Calculated properties

Q: What does r2SCAN give for the (010) surface of MgCu2SiTeS3 (Cm)?
A: The γ_surf is 0.58 J m-2.

Task: estimate the the bands' velocities (r2SCAN, with PBEsol's spin-orbit correction) result for Pt7ScCa2P3 (I-4m2).
Answer: bare plasma frequency from the r2SCAN functional, after any correction for spin-orbit effects 2.42 eV

Q: What does r2SCAN give for the (11-1) surface of CuLaS2 (P21/c)?
A: The γ_surf is 0.47 J m-2.

Q: What does r2SCAN+rVV10 give for the (103) surface of CrTa2 (I4/mmm)?
A: The vacuum work function is 4.78 eV.